First-principles data

PBEsol gives Si substituting for Ge (4-fold site) in γ-Ge3N4 (space group Fd-3m) (1 in 12) a substitution energy of -1.71 eV.